DFT results

crystal, system, functional, remark, vertical emission energy if radiative (hole capture at charge 0) [eV]
monoclinic hafnia, "V_O–F_O pair, at O sites with 4 Hf neighbors (average 2.20 Å) and 3 Hf neighbors (average 2.08 Å), spin moment 0 μB in the +1 charge state and 1 μB in the 0 charge state", HSE06 hybrid DFT, the host also self-traps holes; such energies were too low in their lab check, 4.15